Calculated properties

monoclinic SnPtS₂Se₂ (C2/m), +0.8% strain applied along the [001] axis | r2SCAN+D3(BJ) | lattice constant a: 13.28 Å | unit-cell parameter b: 3.665 Å | c-axis lattice parameter: 6.396 Å | ρ_calc: 6.370 g/cm3 | mean nearest-neighbour distance: 2.479 Å | shortest S–neighbor distance in the first coordination shell: 2.414 Å
rhombohedral Cd₄STe₃ (R3m) | r2SCAN | lattice constant a: 4.517 Å | c-axis lattice parameter: 44.32 Å | ρ_calc: 5.500 g/cm3 | mean nearest-neighbour distance: 2.725 Å
monoclinic BeMg₃SeTeS₂ (Cm) | r2SCAN | lattice constant a: 14.75 Å | unit-cell parameter b: 4.085 Å | c-axis lattice parameter: 7.044 Å | ρ_calc: 3.090 g/cm3 | mean nearest-neighbour distance: 2.346 Å | β (conventional cell): 116.8 °
Ti2Pt2GeSi (R3m) | r2SCAN | lattice constant a: 4.176 Å | c-axis lattice parameter: 40.95 Å | ρ_calc: 9.451 g/cm3 | mean nearest-neighbour distance: 2.543 Å | shortest Ge–neighbor distance in the first coordination shell: 2.564 Å | largest Ge–ligand distance in the first coordination shell: 2.593 Å
tetragonal Cu₂ZnCl₄ (I-42m) | PBEsol | lattice constant a: 5.316 Å | c-axis lattice parameter: 10.40 Å | ρ_calc: 3.778 g/cm3 | mean nearest-neighbour distance: 2.277 Å
trigonal Mo₄STe₇ (P3m1), -2% strain applied along the [0001] axis | r2SCAN+rVV10 | lattice constant a: 3.500 Å | c-axis lattice parameter: 27.35 Å | ρ_calc: 7.495 g/cm3 | mean nearest-neighbour distance: 2.671 Å | shortest S–neighbor distance in the first coordination shell: 2.467 Å | largest S–ligand distance in the first coordination shell: 2.467 Å
cubic AgTl₂AlF₆ (Fm-3m) | HSE06 | lattice constant a: 8.592 Å | ρ_calc: 6.887 g/cm3 | mean nearest-neighbour distance: 2.134 Å
hexagonal Mg₅ZnO₆ (P-6m2), at 2 GPa | r2SCAN | lattice constant a: 3.461 Å | c-axis lattice parameter: 12.56 Å | ρ_calc: 3.604 g/cm3 | mean nearest-neighbour distance: 1.998 Å | shortest O–neighbor distance in the first coordination shell: 1.998 Å | largest O–ligand distance in the first coordination shell: 2.134 Å
MnRh (Pm-3m) | r2SCAN | lattice constant a: 3.022 Å | ρ_calc: 9.493 g/cm3 | mean nearest-neighbour distance: 2.618 Å; vs experiment: a = 3.051 Å (β (CsCl type), quenched from 900/550 °C)
trigonal Ge₃SeTe₂ (P3m1) | HSE06 | lattice constant a: 4.098 Å | c-axis lattice parameter: 10.73 Å | ρ_calc: 5.872 g/cm3 | mean nearest-neighbour distance: 2.756 Å | shortest Se–neighbor distance in the first coordination shell: 2.674 Å | largest Se–ligand distance in the first coordination shell: 3.149 Å
trigonal Mg₃ZnO₄ (P3m1), +2% strain applied along the [0001] axis | r2SCAN | lattice constant a: 3.223 Å | c-axis lattice parameter: 10.62 Å | ρ_calc: 3.517 g/cm3 | mean nearest-neighbour distance: 1.975 Å | shortest O–neighbor distance in the first coordination shell: 1.965 Å | largest O–ligand distance in the first coordination shell: 1.996 Å
K2Li2STe (P4mm) | HSE06 | lattice constant a: 4.562 Å | c-axis lattice parameter: 7.409 Å | ρ_calc: 2.711 g/cm3 | mean nearest-neighbour distance: 2.865 Å | S–neighbour distance averaged over the 4 closest atoms: 2.609 Å
tetragonal CdZnPb₂Sb₄ (I-4) | r2SCAN | lattice constant a: 6.507 Å | c-axis lattice parameter: 13.14 Å | ρ_calc: 6.441 g/cm3 | mean nearest-neighbour distance: 2.743 Å
Sr2CAs2ClBr (Cm), -0.5% uniaxial strain along [010] | HSE06 | lattice constant a: 8.956 Å | unit-cell parameter b: 5.427 Å | c-axis lattice parameter: 8.965 Å | ρ_calc: 3.596 g/cm3 | mean nearest-neighbour distance: 2.442 Å | shortest C–neighbor distance in the first coordination shell: 1.748 Å
rhombohedral KScTe₂ (R-3m) | r2SCAN | lattice constant a: 4.304 Å | c-axis lattice parameter: 24.38 Å | ρ_calc: 4.321 g/cm3 | mean nearest-neighbour distance: 3.095 Å | Te–neighbour distance averaged over the 3 closest atoms: 2.965 Å
monoclinic Hf₂Zr₂S₅Te₃ (Pm) | r2SCAN+D3(BJ) | lattice constant a: 6.487 Å | unit-cell parameter b: 3.718 Å | c-axis lattice parameter: 13.04 Å | ρ_calc: 5.732 g/cm3 | mean nearest-neighbour distance: 2.629 Å | β (conventional cell): 94.24 °